## Mn cluster with 4 atoms on a free-standing MoS2 single layer containing V_S at one in 16 top S sites, putative global minimum, unreacted with the surface
DFT-PBEsol results
remark: the same calculation in r2SCAN+rVV10 missed its lab check; each separated part has a vacancy of its own; rests on an intact structure that is metastable against reacting with the surface
E_(N−1) + E1 − EN (adsorbed clusters and isolated adatom): -0.41 eV